1. InMe3 adsorbed on fluorinated monoclinic HfO2(001), with 7.6 bridging F per nm², coverage 0.95 per nm², intact: r²SCAN+rVV10 (remark: not checked against measurements; one of several forms of this termination; the surface is metastable, as it has a lower form) E<sub>ad</sub> (negative values indicate attraction to the surface) -1.23 eV